First-principles data

Within ωB97X-D3(BJ), the gas-phase ligand exchange Ir(CH2CHCH2)(CO)3 + Zn(C2H5)2 → Ir(C2H5)(CO)3 + Zn(CH2CHCH2)(C2H5) is found to have an Ir–C internuclear separation for the new bond in the first-listed product of 2.15 angstrom, a Mayer bond order of the new Ir-C bond in the first product of 0.77, a Hirshfeld charge of Ir in the first product of -0.01 e, an interatomic distance R(Zn-C) of the newly created bond in the second product of 1.96 angstrom, a Mayer bond index for the Zn-C bond formed in the second product of 1.02 and a net charge on Zn in the second product from Hirshfeld population analysis of 0.49 e.